VTl₃Se₄ in I4̄3m, no. 217
functional: r2SCAN+rVV10
average volume per atom: 29 A^3/atom

In₃CsF₁₀ in Pmma, no. 51
functional: r2SCAN
average volume per atom: 15 A^3/atom